Simulation summary

r2SCAN meta-GGA predicts that ZnNa2H4 (I-42d, No. 122) has a shear modulus of 8.9 GPa and a Young's modulus of 23 GPa.
r2SCAN meta-GGA predicts that UO3 (Cmcm, No. 63) has a shear modulus of 25 GPa and a Young's modulus of 67 GPa.
DFT (PBE) predicts that IrNbSi (Pnma, No. 62) has a shear modulus of 122.2 GPa and a Young's modulus of 314 GPa.
DFT (PBE) gives InAg2Mg3Sm3 (P-62m, No. 189) a shear modulus of 17 GPa and a Young's modulus of 46 GPa.
r2SCAN meta-GGA predicts that HfSb (P213, No. 198) has a shear modulus of 59 GPa and a Young's modulus of 153 GPa.
r2SCAN+rVV10 gives LaO2H (I4/mcm, No. 140) a shear modulus of 57 GPa and a Young's modulus of 152 GPa.
DFT (PBE) predicts that CoTaB (P-62m, No. 189) has a shear modulus of 152.2 GPa and a Young's modulus of 386 GPa.
r2SCAN meta-GGA gives Mn3NiPd2As3 (Amm2) a shear modulus of 31.6 GPa and a Young's modulus of 86.9 GPa.
r2SCAN meta-GGA gives TaCuS2 (R3m, No. 160) a shear modulus of 59.5 GPa and a Young's modulus of 155 GPa.
r2SCAN meta-GGA predicts that Ta2CN (P63/mmc, No. 194) has a shear modulus of 182 GPa and a Young's modulus of 461 GPa.
r2SCAN+U gives MnNiBeO4 (Pnma, No. 62) a shear modulus of 128 GPa and a Young's modulus of 320 GPa.
r2SCAN meta-GGA predicts that Y2NiRh (Fm-3m) has a shear modulus of 37 GPa and a Young's modulus of 100 GPa.